Simulation summary

Formula & Case & Functional & Result \\
\hline
entrance-channel complex of the gas-phase In(CH$_{3}$O)$_{2}$Cl + CH$_{3}$OH → In(CH$_{3}$O)$_{3}$ + HCl protolysis & S = 0 & ωB97X-D3(BJ) & scissile In–Cl bond distance 2.32 Å; Mayer bond order of the reaction's scissile In–Cl bond 0.97; scissile H–O bond distance 0.97 Å; Mayer bond order of the reaction's scissile H–O bond 0.91; In–O distance (bond formed in the reaction) 2.26 Å; Mayer bond order (MBO) of the In–O bond created during the reaction 0.35 \\
gas-phase silyl-transfer TS leading from the reactants InCl$_{3}$ and Si$_{2}$Cl$_{6}$ to the products In(SiCl$_{3}$)Cl$_{2}$ and SiCl$_{4}$ & singlet PES & ωB97X-D3(BJ) & breaking indium–chlorine bond distance 2.57 Å; order of the breaking indium-chlorine bond from Mayer analysis 0.39; silicon–silicon separation in the breaking bond 2.65 Å; Mayer bond-order index for the dissociating Si-Si bond 0.56; r_In–Si (forming bond) 2.85 Å; BO_Mayer(In–Si) of the forming bond 0.27 \\